First-principles data

At the r2SCAN ΔSCF on r2SCAN+rVV10 geometries level, a Cl atom (bonded to Zr of the surface; accepting an H bond from O) of reacted SiMe3Cl (split into C3H9Si (on O) and Cl (on Zr)) on OH-terminated m-ZrO$_{2}$(001) (7.5 bridging OH nm⁻²) (adsorbed at an areal density of 0.93/nm²) (remark: not checked against measurements; other products may be lower) shows a Cl 2p3/2 binding energy shift relative to Cl bonded to Si in gas-phase trimethylchlorosilane of -2.69 eV, an initial-state part of the Cl 2p3/2 shift (relative to Cl bonded to Si in gaseous SiMe3Cl) of -1.10 eV and a final-state (screening) part of the Cl 2p3/2 shift (relative to Cl bonded to Si in gaseous SiMe3Cl) of -1.59 eV.
At the ωB97M-V/SMD//B3LYP-D4 level, aqueous-phase Ge–O bond scission in the cluster model Ge(GeH$_{3}$)(OH)$_{2}$–OGeH$_{3}$ of native GeOx, etchant HF$_{2}$⁻ (associative pathway, 3 additional explicit waters, etchant concentration 1 mol/L) (remark: this method missed its lab check) shows an electronic energy of the pre-reaction complex with respect to the separated reactants of -58.3 kJ/mol, an electronic energy of transition state 1 (germanium–fluorine bond formation) referenced to the infinitely separated reactants of -24.1 kJ/mol, a ΔE$_{elec}$ of the intermediate (adduct) vs. separated reactants of -40.2 kJ/mol, a relative electronic energy of transition state 2 (Ge-O scission and H transfer, separated reactants as zero) of -27.6 kJ/mol and an electronic energy of the post-reaction complex with respect to the separated reactants of -54.8 kJ/mol.
According to ωB97M-V//ωB97X-D3(BJ), the gas-phase dissociation Ge(SMe)4⁺ → Ge(SMe)3 + SMe⁺ (rearranged) (remark: not checked against measurements) has a fragmentation energy at 0 K of 2.73 eV.
At the r2SCAN+rVV10 level, a stack of two WSSe monolayers with opposing dipoles (S-W-Se/Se-W-S) in the AbA BcB arrangement (at 2 GPa vertical pressure, sites listed from the bottom up, capitals for anions) (remark: not checked against measurements) shows an areal density of electrons transferred from the bottom to the top layer of 1.81 ×10¹² cm⁻².
According to LC-ωPBE-D3(BJ)/SMD//B3LYP-D4, aq. H$_{2}$O$_{2}$ oxidation of SiF$_{3}$-Ge(GeH$_{3}$)$_{3}$ (Si-Ge bond, SiGe cluster model) (3 additional explicit water molecules, 1 M etchant, stepwise oxidation) (remark: this method missed its lab check) has a G$_{rel}$ of the reactant complex (RC) at 25 °C, with the infinitely separated reactants set to zero of 34.1 kJ/mol, a ΔG$_{TS1}$ referenced to the separate reactants (Si–O bond making and H transfer, T = 25 °C) of 37.7 kJ/mol, a free energy of the adduct intermediate relative to the isolated reactants at 25 °C of 34.7 kJ/mol, a relative Gibbs energy of TS2 at 25 °C (forming Ge–O, breaking Si–Ge and O–O, transferring H, separated reactants = 0) of 87.1 kJ/mol and a Gibbs free energy of the product complex relative to the separated reactants at 25 °C of -426.3 kJ/mol.
According to HSE, interstitial H in non-crystalline Sn-Zn oxide of metal ratio Sn:Zn = 1:1 (remark: a learned potential made the glass; not checked against measurements; leaves out levels buried in the valence band; some of its traps are shallow in r2SCAN, and may ionise in a larger cell) has a SD of the filled KS defect eigenvalue over sites, q = -1, OH plus trapped electron pair of 0.44 eV.
According to r2SCAN on HSE06 geometries, a P$_{Si}$-Ti$_{Hf}$ pair in zircon-type HfSiO$_{4}$ (net charge 0, spin state S = 1/2, defect symmetry ~C2v) has a spin population summed over all Hf atoms of 0.01 electrons, a spin population summed over all O atoms of 0.06 electrons, a spin population summed over all P atoms of 0.00 electrons, a spin population summed over all Si atoms of 0.00 electrons and a spin population summed over all Ti atoms of 0.92 electrons.
At the r2SCAN+rVV10 level, the Ru/o-Hf$_{0.5}$Zr$_{0.5}$O$_{2}$/Ru stack in short circuit ((111)-oriented Pca2_1 film, (0001)-oriented metal) (6 cation planes thick, ordered alloy, hcp Ru strained to fit the film, abrupt single-domain model, polarization counted from cubic fluorite, with Sn in place of all the outermost cations at its top interface, polarized away from the top interface) (remark: not checked against measurements; the film became distorted at an interface) shows a top-interface n-type SBH change from its stoichiometric value of 0.67 eV.
At the r2SCAN with semicore states level, an O atom (bonded to 2 Ga and 1 Zn at 1.85 to 1.99 Å) in amorphous oxide of Ga and Zn in the atomic ratio 5:1 (pristine, quenched model 6) (remark: such values missed their lab check; a learned potential made the glass) shows a NQCC C_Q for ¹⁷O of 5.02 MHz.
According to r2SCAN+rVV10, a C atom (in C12H33N4Zr; bonded to 2 H, N and C; one of 4 alike) of reacted Zr(NEtMe)4 (turned into C12H33N4Zr (with H from the slab, on O)) on OH-terminated amorphous Al$_{2}$O$_{3}$ (7.2 OH nm⁻²) (adsorbed at an areal density of 0.45/nm²) (remark: one small patch, and a learned potential made the glass; the surface is metastable, as it has a lower form; other products may be lower) has a shortest C-H bond distance of 1.09 Å, a largest bond length d(C–H) of 1.10 Å, a C-N bond distance of 1.46 Å, a carbon–carbon bond length of 1.53 Å and a height along the surface normal, measured from the adsorbate-free slab's topmost heavy atom of 3.3 Å.
According to ωB97M-V/C-PCM//B3LYP-D4, the aqueous cleavage of the Si-H bond of Si(OH)-H on an edge of a ten-atom cage cut from silicon and capped with H, as on a (100) face (a cluster model of silicon) by HF with H3O⁺ (3 further explicit waters, etchant at 1 mol/L, its parts already together, associative path) (remark: this method missed its lab check) has a G$_{rel}$ of the reactant complex (RC) at 25 °C, with the infinitely separated reactants set to zero of 25.0 kJ/mol, a ΔG$_{TS1}$ referenced to the separate reactants (Si–F bond making and H transfer, T = 25 °C) of 41.8 kJ/mol, a free energy of the adduct intermediate relative to the isolated reactants at 25 °C of 47.3 kJ/mol, a G(TS2) − G(separated reactants) for Si–H cleavage with 2 H transfers at 25 °C of 87.6 kJ/mol and a Gibbs free energy of the product complex relative to the separated reactants at 25 °C of -70.1 kJ/mol.
At the ωB97M-V/SMD//B3LYP-D4 level, Ga–N bond cleavage in Ga(OH)F(H$_{2}$O)-NHGa(OH)$_{2}$(H$_{2}$O) (a cluster model of GaN) by HF together with H$_{3}$O⁺ in aqueous solution (explicit solvation by 3 extra waters, 1 molar etchant in preassociated form, bond from metal to entering group formed first) (remark: this method missed its lab check; the change with temperature is unreliable; the metal has fewer neighbors than in many solids, so may react far more easily than its film; the metal may hold too few waters; ωB97M-V's barriers on metals are below measured ones; forms with a further bridge, which can be much lower, were left out) shows a Gibbs free energy of activation ΔG‡ at 80 °C for the greatest climb from the reactants or any previously reached minimum of 73.6 kJ/mol and a decadic logarithm of the Eyring–Polanyi rate per bond in s⁻¹ at 80 °C with the pre-formed etchant complex at 1 mol dm⁻³ of 2.0.
According to r²SCAN, O trapped at a vacancy of Si in CoSi2 in Fm-3m (O next to 1 Si and 2 Co) has a minimum O-Si distance of 1.66 Å, a minimum O-Co distance of 1.93 Å and a d(O–V_Si) with the vacancy at the nearest ideal Si site of 1.12 Å.
At the PBEsol at r2SCAN's lattice level, a V$_{O}$-H$_{i}$ pair in cubic Y$_{2}$O$_{3}$ (charge +1, C1 symmetry, local vibrational mode: the 2nd highest of 3) (remark: the H fills the vacancy) shows a harmonic frequency of 833 cm^-1.
At the optB88-vdW//rev-vdW-DF2 level, the RhF$_{6}$* → RhF$_{5}$* + F* elementary reaction on Si-terminated MnP-type RhSi ((011) facet, axes b < a < c) with an I precoverage of 7.6 per nm² (surface cell area 1.58 nm²) (remark: the same calculation in rev-vdW-DF2 missed its lab check on clean surfaces' barriers; the layer rearranges into a higher form than its reference, and a lower one may exist) shows an energy barrier for the surface reaction from the adsorbed initial state of 0.26 eV and an E$_{TS}$(covered) − E$_{TS}$(clean), both relative to the gas phase of 2.04 eV.
At the PBEsol on r2SCAN geometries level, In in solid solution in MoC in P-6m2 (element-rich limits at μ$_{i}$ = μ$_{i}$(pure element) or where a vacancy formation energy reaches zero, other compounds neglected) (remark: the same calculation in r2SCAN missed its lab check; this route is in doubt) shows an equilibrium activation energy Q for diffusion via Mo vacancies in the Mo-rich limit, measured from its lowest-energy site of 9.19 eV, an equilibrium activation energy Q for diffusion via C vacancies in the Mo-rich limit, measured from its lowest-energy site of 7.29 eV, an equilibrium activation energy Q for diffusion via Mo vacancies in the C-rich limit, measured from its lowest-energy site of 8.74 eV and an equilibrium activation energy Q for diffusion via C vacancies in the C-rich limit, measured from its lowest-energy site of 8.64 eV.